Calculated properties

Q: What does PBEsol give for VTa2NbC4 [Pmm2] (-1.5% uniaxial strain along [100])?
A: The volume is 10.4 Å^3/atom.